DFT results

Within PBEsol, tetragonal NiRhCaSi2 [I-4m2] is found to have a min. optical phonon freq. at Γ (imag. as negative) of 175.5 cm^-1.
Within optB88-vdW, Mg4Pt2SnGe [P-6m2] (remark: doubtful: it includes the strain energy of another functional's geometry) is found to have a formation energy of -0.54 eV atom⁻¹.